First-principles data

formula, space group, system, theory, remark, result
LaPaN2Te, I4mm, at 600 K, r2SCAN meta-GGA, -, lattice thermal conductivity (a) 5.2 W/(m K); lattice thermal conductivity (b) 5.2 W/(m K); lattice thermal conductivity (c) 1.0 W/(m K)
iron cobalt silicide Fe3Co3Si2, R3m, -, r2SCAN meta-GGA, without LO-TO splitting, top optical phonon 346 cm-1
Cd2Sb2O7, Fd-3m, -, r2SCAN meta-GGA, -, electronic permittivity 4.23; ionic permittivity 9.11; refractive index 2.06; birefringence 0.000; reflectance below the gap 0.119; electronic polarisability 16.9 Å³ per formula unit
Al2Ga2GeO8, C2/m, temp. 600 K, r2SCAN meta-GGA, -, median speed (heat carriers along the worst direction) 3.2 km/s; median lifetime (heat carriers along the worst direction) 11 ps
CaB2C2, I4/mcm, -, HSE06 + SOC, -, "undoped Seebeck coefficient (a, 600 K) 155 μV/K; undoped Seebeck coefficient (a, 900 K) 92 μV/K; undoped Seebeck coefficient (c, 600 K) -226 μV/K; undoped Seebeck coefficient (c, 900 K) -150 μV/K"
magnesium chromium oxide MgCrO4, C2/m, -, r2SCAN meta-GGA, -, isochoric specific heat at 298 K 0.756 J/(g K)
ordered Sr0.5Ca1.5Ge, Pmc21, temp. 600 K, r2SCAN meta-GGA, -, frequency below which heat is carried in 100 nm grains (50%) 47 cm-1; frequency below which heat is carried in 100 nm grains (90%) 132 cm-1
AlCrO6Sb, P42nm, -, r2SCAN+U, -, energy of formation -2.28 eV/atom
molybdenum oxide Mo2O3, R-3c, Mo 3d5/2 core level, r2SCAN+U, -, binding energy from the valence band top 229.14 eV
calcium rhodium germanide CaRh2Ge2, I4/mmm, electrons as charge carriers, HSE06 + SOC, -, Seebeck coefficient at 600 K (doping 1e+18 per cm³) 1 μV/K; Seebeck coefficient at 600 K (doping 1e+19 per cm³) 1 μV/K; Seebeck coefficient at 600 K (doping 1e+20 per cm³) 1 μV/K; Seebeck coefficient at 600 K (doping 1e+21 per cm³) 1 μV/K
Bi2C4O6, C2/m, -, r2SCAN+rVV10, -, highest phonon frequency 1818 cm-1; mean phonon frequency 540 cm-1; Debye temperature of the mean phonon frequency 1035 K; widest phonon gap 367 cm-1; zero point energy 100.4 meV/atom; isochoric specific heat at 298 K 0.341 J/(g K)
NiO7P2Sr, P21/c, -, HSE06 hybrid DFT, -, electronic permittivity 2.74; refractive index 1.66; birefringence 0.021; reflectance below the gap 0.061; electronic polarisability 12.1 Å³ per formula unit
SrAl4O7, C2/c, -, r2SCAN meta-GGA, -, highest phonon frequency 1016 cm-1; highest longitudinal phonon frequency at gamma 1016 cm-1; mean phonon frequency 458 cm-1; Debye temperature of the mean phonon frequency 879 K; widest phonon gap 0 cm-1; zero point energy 85.2 meV/atom
silver copper scandium oxide AgCuSc2O4, P-6m2, temp. 600 K, r2SCAN meta-GGA, -, lattice thermal conductivity within one 100 nm grain (a) 6.0 W/(m K); lattice thermal conductivity within one 100 nm grain (b) 6.0 W/(m K); lattice thermal conductivity within one 100 nm grain (c) 7.4 W/(m K)
rubidium oxide Rb2O2, Immm, mobile holes (h⁺), r2SCAN + SOC, -, highest power factor over relaxation time (300 K) 6.6 ×10¹⁰ W/(m K² s); highest power factor over relaxation time (600 K) 16 ×10¹⁰ W/(m K² s); highest power factor over relaxation time (900 K) 22 ×10¹⁰ W/(m K² s)
B10CaLa2O19, C2, -, r2SCAN meta-GGA, without LO-TO splitting, top optical phonon 1449 cm-1